crystal & space group & case & method & remark & result \\
\hline
Cu2ZnGeS2Se2 & Fmm2 & - & r2SCAN+SOC & - & energy of formation -0.50 eV/atom \\
Pb$_2$SnSTe$_2$ & P3m1, No. 156 & - & hybrid DFT (HSE06) & - & volume 31.1 Å³/atom \\
GaAlB$_2$P$_4$ & Amm2, No. 38 & -1% biaxial strain in the (001) plane & PET-MAD-S 1.6 (machine-learned potential) & - & lowest optical phonon at the zone centre (negative if imaginary) 118.3 cm⁻¹ \\
Nb3W5 & I-4m2 & - & PET-OMAD-S (machine-learned potential) & without LO-TO splitting & top optical phonon 246 cm-1 \\
AgIr$_7$ & P4/mmm, No. 123 & - & DFT-PBEsol & without LO-TO splitting & top optical phonon 207 cm-1 \\
VNbAs2P2 & Cm & on the lattice of TaNbAs2P2 & DFT (r2SCAN) & - & computed band gap 0.00 eV \\
Ti$_2$Ta$_4$CN$_5$ & P3m1, No. 156 & - & DFT-PBEsol & - & net moment 0.06 μB/atom \\
SrCaPt$_2$Ga & Imm2, No. 44 & - & DFT (r2SCAN) & - & lowest optical phonon at the zone centre (negative if imaginary) 83.25 cm⁻¹ \\
SrPtWO6 & P312 & - & hybrid DFT (HSE06) & - & computed band gap 3.42 eV \\
GeBiF5 & C2/c & on the lattice of SnBiF5 & DFT (r2SCAN) & doubtful: it relaxed to a cell whose proportions differ from the given one's by over 8% & computed smallest direct gap 3.414 eV \\
Sr$_2$Al$_3$ & Fdd2, No. 43 & - & r2SCAN+D3(BJ)+SOC & - & computed band gap 0.00 eV \\
Zr$_3$VCN & Imm2, No. 44 & - & DFT (r2SCAN) & - & lowest optical phonon at the zone centre (negative if imaginary) 152.1 cm⁻¹ \\
VNi & P21/m & - & DFT-PBEsol & - & lowest optical phonon at the zone centre (negative if imaginary) 130.3 cm⁻¹ \\
Mg$_2$Ga$_2$S$_3$Te$_2$ & P$\bar{3}$m1, No. 164 & - & DD-r2SCANH & - & computed smallest direct gap 3.154 eV \\
RbAgNa2SeS & Imm2 & - & DD-r2SCANH & - & computed smallest direct gap 2.128 eV \\
CaSc$_2$SnO$_6$ & R3, No. 146 & - & DFT (r2SCAN) & - & lowest optical phonon at the zone centre (negative if imaginary) 172.8 cm⁻¹; mean electronic relative permittivity 4.038; long-wavelength refractive index (mean over directions) 2.010; birefringence (extraordinary less ordinary index) -0.064 \\
ordered Cd$_{0.25}$Hg$_{0.75}$O & Pm, No. 6 & +1% biaxial strain in the (010) plane & r2SCAN+D3(BJ) & - & longest distance from O to its first shell of neighbours 2.157 Å; strain normal to the (010) plane -1.187 % \\
Ti$_4$Co$_7$Ni & P2/m, No. 10 & - & DFT (r2SCAN) & - & mean distance from Co to its 6 nearest neighbours 2.328 Å; mean distance from Ni to its 6 nearest neighbours 2.334 Å \\
Nb2Ru3In & P4/mmm & - & HISS+SOC & - & density of states within about 0.2 eV of the Fermi level 0.365 states/eV per atom \\
VMnIrNi & Pmmm, No. 47 & - & WC & doubtful & net moment 0.44 μB/atom \\
HfPdZn4 & P4/mmm & - & DFT-PBEsol & - & bulk modulus 123 GPa \\
LaAu$_2$AgZn$_2$ & P$\bar{3}$m1, No. 164 & - & DFT (r2SCAN) & - & density 10.62 g/cm³; mean distance to the nearest neighbour 2.766 Å; lattice constant a 4.515 Å; lattice constant c 6.836 Å; mean distance from the La site to its 14 nearest neighbours 3.334 Å \\
NbRuMo$_4$ & P3m1, No. 156 & - & HISS & - & computed band gap 0.00 eV \\
Mo$_4$Pt$_3$Ag & Cmm2, No. 35 & - & EAM (force field) & - & shear modulus (Hill average) 26.57 GPa; Young's modulus (Hill average) 74.94 GPa; Poisson's ratio (Hill average) 0.410; longitudinal speed of sound in a polycrystal 3.568 km/s; transverse speed of sound in a polycrystal 1.391 km/s; elastic Debye temperature 185.2 K \\